Calculated properties

- tetragonal BaTiO₃ (100) with a monoclinic ZrSe₃ (001) overlayer, fit 2: r2SCAN+rVV10 ideal work of separation 0.479 J m-2, minimum atom–atom distance between film and substrate 3.39 Å
- orthorhombic Si₂CN₄ (100) with a cubic Fe (110) overlayer: r2SCAN+rVV10 (remark: this method failed a lab check: work of separation) ideal work of separation 1.95 J m-2
- Mg(0001) on Si-ended Ti3SiC2(0001) (312 MAX structure): r2SCAN+rVV10 ideal work of separation 1.95 J m-2, effective work of adhesion min(W_sep, 2γ_metal) 1.33 J m-2, wetting angle 0 degrees, interface distance d_int 2.19 Å
- orthorhombic FeAl₃Si₂ (001) with a MAX-phase V₂GaC (0001) overlayer: r2SCAN+rVV10 ideal work of separation 4.15 J m-2, minimum atom–atom distance between film and substrate 2.38 Å, Φ(film) − Φ(substrate) 0.265 eV
- Mn5Si3-type Y₅Si₃ (101̄0) with a 1T'-MoTe₂ (001) overlayer: r2SCAN+rVV10 ideal work of separation 1.55 J m-2, minimum atom–atom distance between film and substrate 2.98 Å, Φ(film) − Φ(substrate) 1.60 eV
- cubic Si (110) with an orthorhombic GdAlO₃ (100) overlayer, fit 2: r2SCAN+rVV10 ideal work of separation 2.23 J m-2, minimum atom–atom distance between film and substrate 1.76 Å, interfacial dipole -2.27 eV
- antifluorite Na₂O (111) with a fcc Au (111) overlayer: r2SCAN+rVV10 (remark: this method failed a lab check: work of separation) ideal work of separation 0.664 J m-2
- trigonal Te (101̄0) with a MoSi2-type TaNi₂ (001) overlayer: r2SCAN+rVV10 (remark: this method failed a lab check: work of separation) ideal work of separation 2.72 J m-2
- cubic CuI (100) with a cubic MnO (100) overlayer: r2SCAN+rVV10 ideal work of separation 0.586 J m-2, minimum atom–atom distance between film and substrate 1.98 Å, interfacial dipole -1.29 eV
- fluorite CaF₂ (111) with a tetragonal PtS (101) overlayer: r2SCAN+rVV10 ideal work of separation 0.596 J m-2, minimum atom–atom distance between film and substrate 2.07 Å, interfacial dipole 0.982 eV
- fcc Al (100) with a cubic Sc₃InN (100) overlayer: r2SCAN+rVV10 ideal work of separation 2.29 J m-2, minimum atom–atom distance between film and substrate 2.05 Å, Φ(film) − Φ(substrate) -0.980 eV
- orthorhombic Ba₂ZnSb₂ (110) with a trigonal La₂O₃ (0001) overlayer: r2SCAN+rVV10 ideal work of separation 0.546 J m-2, minimum atom–atom distance between film and substrate 2.55 Å, interfacial dipole 0.242 eV